Task: estimate the r2SCAN result for Sr2VO4 [I4/mmm].
Answer: energy of formation -3.04 eV/atom

Q: What does r2SCAN give for CaPtTeO6 [P312]?
A: The density is 6.47 g/cm³, the energy above competing phases is -53 meV/atom and the cohesive energy is 4.58 eV/atom.

Task: estimate the r2SCAN+U result for MgCrP2O7 [C2].
Answer: density 3.43 g/cm³ and energy above competing phases 25 meV/atom

Q: What does r2SCAN give for the (114) facet of Li4MgHg3 [Immm]?
A: The work function is 3.68 eV.

Q: What does G₀W₀@r2SCAN give for Sc2O2S [P63/mmc] (start: r²SCAN)?
A: The least direct gap by G0W0 from r2SCAN is 4.34 eV and the excess of the least direct gap over the band gap by G0W0 from r2SCAN is 0.46 eV.

Q: What does PBEsol with the coupling to phonons give for Pr12Ni6Ge [Im-3]?
A: The Sommerfeld coefficient γ is 90.36 mJ/(mol K²).

Task: estimate the Boltzmann equation in the hybrid HSE06, with Cu's mass set to 197 result for Ag2CuCoO4 [P2/m] (temperature: 300, mass of: Cu, mass: 197.0) (remark: without scattering by spins, k-mesh untested).
Answer: mean lattice thermal conductivity at 300 K by the Boltzmann equation in HSE06, with one element's mass changed 31.45 W/(m K), lattice thermal conductivity in its best direction at 300 K by the Boltzmann equation in HSE06, with one element's mass changed 37.95 W/(m K), lattice thermal conductivity in its worst direction at 300 K by the Boltzmann equation in HSE06, with one element's mass changed 23.37 W/(m K), ratio of the best direction's lattice thermal conductivity to the worst's at 300 K by the Boltzmann equation in HSE06, with one element's mass changed 1.62, mean lattice thermal conductivity with one isotope of each element at 300 K by the Boltzmann equation in HSE06, with one element's mass changed 32.56 W/(m K) and lattice thermal conductivity along a at 300 K by the Boltzmann equation in HSE06, with one element's mass changed 23.38 W/(m K)

Q: What does AMSET without the carriers' screening of phonons (r2SCAN's bands fitted to HSE06's, with spin-orbit coupling) give for Ag2GaBS4 [I-4] (temperature: 600, bands: hse06, carriers: electrons, doping: 19)?
A: The Seebeck coefficient with 10¹⁹ electrons per cm³ at 600 K by AMSET is -203 μV/K, the peak power factor with electrons at 600 K by AMSET is 4.5 μW/(cm K²), the peak power factor with electrons at 600 K by AMSET along the best axis is 4.6 μW/(cm K²), the ratio of the best axis's peak power factor with electrons at 600 K by AMSET to the worst axis's at that doping is 1.0 and the peak figure of merit with electrons at 600 K for an assumed lattice is 0.23.